Computed values

crystal	space group	case	theory	result
hexagonal V2AlC	P63/mmc, #194	vacancy-mediated migration of Mn, Al-site substitutional–vacancy pair, vacancy also on the Al site	r²SCAN	local magnetic moment on Mn in the most stable configuration 3.59 μB; defect relaxation volume in the ground state 0.1 Å³; minimum Mn-V distance in the ground state 2.73 Å; minimum Mn-Al distance in the ground state 2.83 Å
Mo3Si	Pm-3n	Mn migration by the interstitial mechanism	RPBE on r2SCAN geometries	transition-state manganese magnetic moment 0 μB